r²SCAN+rVV10 predicts that WSe$_{3}$ (Immm) has a net magnetization of 0.00 μ_B/atom.